Calculated properties

Q: What does PBEsol give for KTlCr2F6 in Fm-3m (+1% biaxial strain in the (001) plane)?
A: The net moment is 0.80 μB/atom.

Q: What does r2SCAN+D3(BJ) give for monoclinic TaPtS₄ in P2/m?
A: The lattice constant a is 5.659 Å, the lattice constant b is 3.511 Å, the lattice constant c is 6.001 Å, the density is 7.024 g/cm³, the mean distance to the nearest neighbour is 2.422 Å and the β of the conventional cell is 90.28 °.

Task: estimate the EAM (force field) result for orthorhombic AgCu₂Al in Imm2 (remark: without LO-TO splitting).
Answer: top optical phonon 275 cm-1

Task: estimate the PBE result for ZrTiN2 in R-3m (on the lattice of ZrMoN2).
Answer: density of states within about 0.2 eV of the Fermi level 0.419 states/eV per atom and mean Fermi velocity 6.353 10⁵ m/s